Simulation summary

* Ba2Sr2AsSbBr2 (P2/m, #10): r2SCAN+D4 (remark: doubtful) one-third of the trace of the high-frequency dielectric tensor 5.451, orientationally averaged refractive index in the long-wavelength limit 2.335
* Sc3CuO6 (P-1), -1.5% biaxial strain in the (010) plane: DFT (r2SCAN) (remark: doubtful) one-third of the trace of the high-frequency dielectric tensor 6.116, orientationally averaged refractive index in the long-wavelength limit 2.473